Calculated properties

Formula & Space group & System & Theory & Remark & Formation energy [eV] \\
\hline
cubic Mg2Th & Fd-3m, no. 227 & neutral antisite magnesium on the thorium sublattice (MgTh), 24-atom cell, Mg-rich & r2SCAN+SOC & doubtful: it includes the strain energy of another functional's geometry & 0.25 \\
hexagonal N2RaTh & P6_3/mmc, no. 194 & neutral interstitial argon atom (Ar(i)), 32-atom cell, from the pure elements & PET-MAD-S 1.6 (machine-learned potential) & - & 5.86 \\
tetragonal AuBa2Sr & P4/mmm, no. 123 & neutral gold interstitial (Au(i)), 32-atom cell, from the pure elements & optB88-vdW & doubtful: it includes the strain energy of another functional's geometry & -1.86 \\
In2Ga2PSb3 & P3m1 & neutral P-on-In antisite (next to 4 Sb), 32-atom cell, from the pure elements & OFR2 & doubtful: it includes the strain energy of another functional's geometry & 1.54 \\